First-principles data

Within r²SCAN with HSE06 band edges, a-ZrO2 with a Sn3V metal gate (remark: a learned potential made the glass; doubtful) is found to have a p-type Schottky barrier height of 3.667 eV. Within r²SCAN+rVV10 with HSE06 band edges, Pm-3m TmMg(110) on R-3m Bi2Se3(0001) (remark: this method failed a lab check: a barrier's change between two metals on one substrate; 4f levels left out) is found to have a p-type Schottky barrier height of 0.96 eV. a-Al2O3 with a crystalline IrW metal gate, with 4.5 O/nm² at the interface was studied in r²SCAN with HSE06 band edges (remark: a learned potential made the glass; doubtful), where its p-type Schottky barrier height equals 3.409 eV. crystalline Sc on amorphous Al2O3 was studied in r²SCAN with HSE06 band edges (remark: a learned potential made the glass; doubtful), where its p-type Schottky barrier height equals 4.958 eV. a-Hf2Nb2O9/GaN was studied in r²SCAN with hybrid band edges (remark: a learned potential made the glass), where its ΔEv (GaN relative to Hf2Nb2O9) equals 1.196 eV. Within r²SCAN with hybrid band edges, a-Ba0.7Si0.3O1.3/4H-SiC (remark: a learned potential made the glass) is found to have a ΔEv (4H-SiC relative to Ba0.7Si0.3O1.3) of 1.337 eV. a-ZrO2 with a MoTa metal gate was studied in r²SCAN with HSE06 band edges (remark: a learned potential made the glass; doubtful), where its p-type Schottky barrier height equals 3.963 eV. Within r²SCAN with HSE06 band edges, a-HfSiO4 with a crystalline Nb3Ru metal gate, with 4.5 O/nm² at the interface (remark: a learned potential made the glass; doubtful) is found to have a p-type Schottky barrier height of 4.316 eV. amorphous B0.5Si0.5O0.7N0.7 on 4H-SiC was studied in r²SCAN with hybrid band edges (remark: a learned potential made the glass), where its ΔEv (4H-SiC relative to B0.5Si0.5O0.7N0.7) equals 0.742 eV. a-ZrO2 with a crystalline Ir3Zr metal gate, with 2 O/nm² at the interface was studied in r²SCAN with HSE06 band edges (remark: a learned potential made the glass; doubtful), where its p-type Schottky barrier height equals 3.37 eV. a-Hf0.8Sc0.2O1.9/4H-SiC was studied in r²SCAN with hybrid band edges (remark: a learned potential made the glass), where its ΔEv (4H-SiC relative to Hf0.8Sc0.2O1.9) equals 2.198 eV. crystalline NiOs on amorphous HfO2 with 2 O/nm² between them was studied in r²SCAN with HSE06 band edges (remark: a learned potential made the glass; doubtful), where its p-type Schottky barrier height equals 3.044 eV.